Calculated properties

| compound | system | method | remark | ²⁹Si a<sub>iso</sub> [MHz] | b(²⁹Si) (A∥ = a + 2b) [MHz] |
|---|---|---|---|---|---|
| 4H-SiC | Si-on-C antisite defect complexed with a C-on-Si antisite defect, 4H polytype, charge +1, spin 1/2, on the hexagonal site of C and the quasi-cubic site of Si, about Cs symmetry, nucleus: Si with 3 C at 1.85 to 1.87 Å and 1 Si at 2.26 Å, 2.26 Å from the atom with the most spin, mean of 2 alike | r2SCAN on HSE06 geometries | the isotropic part lacks core polarization | -12.7 | -14.6 |